La2Pt4ZnAl3 (P-4m2) / r2SCAN meta-GGA / wavelength of the dip in reflectivity 420 nm / reflectance at the dip 37 %
SrCaMgAsP (Cmc21) / GW (G0W0@r2SCAN) / computed E_g^dir 2.46 eV / QP weight at the VBM 0.76 / quasiparticle residue at the bottom of the conduction band 0.79 / computed E_g (with SOC) 2.22 eV / computed smallest same-k valence-to-conduction gap with SOC 2.44 eV